Computed values

| crystal | space group | case | theory | result |
|---|---|---|---|---|
| HfVSi2O7 | #5 | external pressure of 4.5 GPa | PBEsol+SOC | maximum local spin moment 2.570 μB; maximum on-site orbital magnetic moment (absolute value) 0.047 μB |
| Ca3LaFe4C4 | #107 | (100) plane strained biaxially by -0.5% | DFT (r2SCAN) | volume per atom 16 Å³ per atom |
| Pb3CdS2Se2 | #160 | +3.6% [11-20]/[1-100] shear strain | DFT (r2SCAN) | elastic strain energy 1.991 meV/atom; shear stress 0.645 GPa |
| Fr3OBr | #194 | - | PET-MAD-S 1.6+D3(BJ) (machine-learned potential) | volume per atom 40 Å³ per atom |